Compound; System; Method; Remark; Result
Si-terminated C54-TiSi2(111) with an adlayer of SiF; supercell area of 1.36 nm²; rev-vdW-DF2; not checked against measurements; "mean formation energy per adsorbate (0.7 per nm², against HF(g), SiH4(g) and H2(g)) -1.20 eV; mean formation energy per adsorbate (8.8 per nm², against HF(g), SiH4(g) and H2(g)) -1.52 eV"
Si adatom overlayer on Mo(111); supercell area of 1.2 nm²; r2SCAN+rVV10//rev-vdW-DF2; -; "mean formation energy per adsorbate (0.8 per nm², against SiH4(g) and H2(g)) -2.07 eV; mean formation energy per adsorbate (5.8 per nm², against SiH4(g) and H2(g)) -2.16 eV; mean formation energy per adsorbate (6.7 per nm², against SiH4(g) and H2(g)) -1.95 eV; mean formation energy per adsorbate (8.3 per nm², against SiH4(g) and H2(g)) -1.66 eV; mean formation energy per adsorbate (11.6 per nm², against SiH4(g) and H2(g)) -1.31 eV; mean formation energy per adsorbate (14.1 per nm², against SiH4(g) and H2(g)) -1.12 eV"
CHC* on Si-terminated tetragonal MoSi2(112); supercell area of 1.24 nm²; optB88-vdW//rev-vdW-DF2; "not checked against measurements; the surface itself rearranges; at best metastable in rev-vdW-DF2; a forced packing, past saturation"; mean formation energy per adsorbate (12.9 per nm², against CH4(g) and H2(g)) 3.71 eV
MeC(NMe)2 adsorbate layer on Ru(10-15); 1.35 nm² cell, Me-amd: N,N'-dimethylacetamidinate; optB88-vdW//rev-vdW-DF2; not checked against measurements; "mean formation energy per adsorbate (0.7 per nm², against CH4(g), NH3(g) and H2(g)) 1.81 eV; mean formation energy per adsorbate (1.5 per nm², against CH4(g), NH3(g) and H2(g)) 1.99 eV; mean formation energy per adsorbate (2.2 per nm², against CH4(g), NH3(g) and H2(g)) 2.18 eV; mean formation energy per adsorbate (3.0 per nm², against CH4(g), NH3(g) and H2(g)) 2.22 eV; mean formation energy per adsorbate (3.7 per nm², against CH4(g), NH3(g) and H2(g)) 2.53 eV"
an adlayer of atomic C on Ni/Si-terminated NiSi(010) (axes b < a < c); 1.16 nm² cell; optB88-vdW//rev-vdW-DF2; "not checked against measurements; the surface itself rearranges; at best metastable in rev-vdW-DF2"; "mean formation energy per adsorbate (12.1 per nm², against CH4(g) and H2(g)) 2.50 eV; mean formation energy per adsorbate (13.9 per nm², against CH4(g) and H2(g)) 2.65 eV"
adsorbate layer of CH on CoSi2(111) with Si termination; supercell area of 1.12 nm²; optB88-vdW//rev-vdW-DF2; "not checked against measurements; the surface itself rearranges"; "mean formation energy per adsorbate (8.1 per nm², against CH4(g) and H2(g)) 1.53 eV; mean formation energy per adsorbate (9.9 per nm², against CH4(g) and H2(g)) 1.55 eV; mean formation energy per adsorbate (10.8 per nm², against CH4(g) and H2(g)) 1.57 eV"
adlayer of TiCp on Al-terminated Al3Ti(110); supercell area of 1.4 nm²; optB88-vdW//rev-vdW-DF2; "not checked against measurements; the program warned about an electronic state"; "mean formation energy per adsorbate (1.4 per nm², against Ti(s), CH4(g) and H2(g)) 3.90 eV; mean formation energy per adsorbate (4.3 per nm², against Ti(s), CH4(g) and H2(g)) 4.29 eV"
an adlayer of atomic Cl on Si-terminated TaSi2(10-12); 1.53 nm² cell; rev-vdW-DF2; not checked against measurements; "mean formation energy per adsorbate (0.7 per nm², against Cl2(g)) -2.21 eV; mean formation energy per adsorbate (2.6 per nm², against Cl2(g)) -2.21 eV; mean formation energy per adsorbate (3.9 per nm², against Cl2(g)) -2.18 eV; mean formation energy per adsorbate (5.2 per nm², against Cl2(g)) -2.17 eV; mean formation energy per adsorbate (6.5 per nm², against Cl2(g)) -2.11 eV"
adsorbate layer of SiCl on NiSi2(111) with Si termination; supercell area of 1.15 nm²; r2SCAN+rVV10//rev-vdW-DF2; "not checked against measurements; lies above a mixture of thinner and denser layers in rev-vdW-DF2"; "mean formation energy per adsorbate (1.7 per nm², against SiH4(g), HCl(g) and H2(g)) -1.21 eV; mean formation energy per adsorbate (6.1 per nm², against SiH4(g), HCl(g) and H2(g)) -1.19 eV; mean formation energy per adsorbate (9.5 per nm², against SiH4(g), HCl(g) and H2(g)) -0.94 eV"
NH2 adlayer on Si-terminated RhSi(011), MnP structure type, axes chosen so that b < a < c; supercell area of 1.58 nm²; RPBE//rev-vdW-DF2; "not checked against measurements; the surface itself rearranges; may be far too high, as forms that rebuild the surface were set aside"; mean formation energy per adsorbate (13.9 per nm², against NH3(g) and H2(g)) 0.47 eV
C2H5 overlayer on IrAl(110) with both Al and Ir exposed; supercell area of 1.02 nm²; rev-vdW-DF2; "not checked against measurements; a forced packing, past saturation"; mean formation energy per adsorbate (9.8 per nm², against CH4(g) and H2(g)) 2.03 eV
an adlayer of HfCp on Hf/N-terminated HfN(100); 1.03 nm² cell; r2SCAN+rVV10//rev-vdW-DF2; not checked against measurements; mean formation energy per adsorbate (1.0 per nm², against Hf(s), CH4(g) and H2(g)) 5.63 eV